[TASK] model 2 of the a-HfO2/a-SiO2 interface with a nearby O vacancy and added H, 0.3 Å from interface 1 on the amorphous HfO2 side (remark: one site in one model; the passivant doesn't stay bonded at the defect; an unsure charge correction; the same calculation in HSE06 missed its lab check): +3/+1 CTL referenced to the VBM of amorphous HfO2 = 2.45 eV